[r²SCAN with a full core hole] a-InGaZnO4 (cooling rate 3 K/ps), O atom (neighbours Ga at 1.87 Å (which has 4 O), Zn at 1.99 Å (4 O), In at 2.04 Å (5 O)), undefected host, quenched structure no. 2, broadening width 1 eV, energies corrected to reproduce the experimental peak in ZnO (remark: such values missed their lab check; a learned potential made the glass): O K-edge onset energy (σ = 0.25 Mb) = 531.64 eV, center of mass of the O K-edge XAS spectrum between 528 and 548 eV = 538.37 eV, location of the 1st of 2 maxima in the O K-edge absorption cross-section = 534.9 eV, O K-edge NEXAFS peak energy (2nd peak out of 2) = 544.8 eV